Simulation summary

At the LAK level, Hg substituting for In (Hg$_\text{In}$) (site 1 of 2) in magnesium indium selenide (I$\bar{4}$) (1/10 substitution) shows a computed largest eigenvalue gap in the neighborhood of the Fermi level of 1.975 eV and a computed HOMO-LUMO gap of 0.000 eV.
According to hybrid DFT (HSE06), ordered Hf$_{0.5}$Ti$_{1.5}$CN(11$\bar{2}$0) surface (R3m) (slab thickness = 6.1 Å) has a WF of 3.3 eV.